r²SCAN+rVV10 gives an In atom occupying a Co lattice site in Co2AlSi2 (space group P-3m1) (on 1 of 12 sublattice sites) a substitution energy of 3.90 eV. DFT-LDA predicts that a Sn atom occupying an As lattice site (site 5 of 5) in GaAl5As5Sb (space group Pm) (on 1 of 20 sublattice sites) (remark: doubtful: it includes the strain energy of another functional's geometry) has a substitution energy of 2.10 eV. r2SCAN meta-GGA gives an Au atom occupying a Ge lattice site in Cu2Sb-type manganese aluminum germanide (space group P4/nmm) (on 1 of 8 sublattice sites) (remark: doubtful) a substitution energy of 0.07 eV. GGA-PBEsol gives Sb substituting for Si in akimotoite (MgSiO3) (space group R-3) (1 in 8) a substitution energy of 6.69 eV. HSE06 hybrid DFT predicts that a Ga atom occupying an Al lattice site (12-fold site) in CaRhAl5 (space group P4/mmm) (on 1 of 20 sublattice sites) has a substitution energy of -0.20 eV. DFT-LDA gives a Si atom occupying an Al lattice site (site 2 of 4) in GaAl7P8 (space group P-42m) (on 1 of 14 sublattice sites) (remark: doubtful: it includes the strain energy of another functional's geometry) a substitution energy of 1.52 eV. rMS-RPBEl predicts that an As atom occupying a Se lattice site in a sheet of Th2S2SeH2 (on 1 of 4 sublattice sites) (remark: doubtful: it includes the strain energy of another functional's geometry) has a substitution energy of 2.45 eV. r2SCAN meta-GGA predicts that Mn substituting for Zn (6-fold site) in Zn2Mo3O8 (space group P63mc) (1 in 4) (remark: doubtful: this method may have relaxed the cell to another structure than the given one) has a substitution energy of -0.98 eV. GGA-PBEsol predicts that a Zn atom occupying a Cu lattice site (site 2 of 4) in PdCu4 (space group P42/m) (on 1 of 32 sublattice sites) has a substitution energy of -0.65 eV. GGA-PBEsol predicts that a Ga atom occupying an Al lattice site (next to 6 Al, 4 Fe and 4 Ni) in Fe2NiAl3 (space group P4/mmm) (on 1 of 12 sublattice sites) has a substitution energy of 0.46 eV. GGA-PBEsol predicts that Tl substituting for K in Rb2KRhF6 (space group Fm-3m) (1 in 4) has a substitution energy of 2.57 eV. TM predicts that an Ir atom occupying a Co lattice site in UCoGa5 (space group P4/mmm) (on 1 of 4 sublattice sites) (remark: doubtful: it includes the strain energy of another functional's geometry) has a substitution energy of -0.58 eV.